Calculated properties

| formula | system | theory | remark | result |
|---|---|---|---|---|
| wet-chemical oxidation of the Si-H bond in a Si(SiH<sub>3</sub>)F<sub>2</sub>-H cluster representing silicon by aqueous ClO⁻ | 1 M etchant, 3 extra explicit solvent waters, competing path to the lowest found, oxidation in multiple steps | LC-ωPBE-D3(BJ)/SMD//B3LYP-D4 | this method missed its lab check; rough, as a constrained structure stands in for a saddle; only the oxidant's O transfer was searched, and its Cl transfer may be much faster | ΔG‡ at 25 °C (maximum rise in G from the reactants or any prior minimum) 74.6 kJ/mol |
| NH<sub>3</sub>-assisted oxidation by H<sub>2</sub>O<sub>2</sub> in water of the Ge-Si bond in a Ge(SiH<sub>3</sub>)<sub>3</sub>-SiH<sub>3</sub> cluster representing SiGe | multi-step oxidation pathway, 3 extra explicit waters, 1 mol L⁻¹ pre-associated etchant | r2SCAN-D4/SMD//B3LYP-D4 | this method missed its lab check; ωB97M-V's barriers for Ge and SiGe are far above those from measured etch rates | ΔG‡ at 25 °C (maximum rise in G from the reactants or any prior minimum) 57.4 kJ/mol; log10 of the reaction rate per bond in 1/s from the Eyring equation at 25 °C with the preassociated etchant complex at 1 M 2.7 |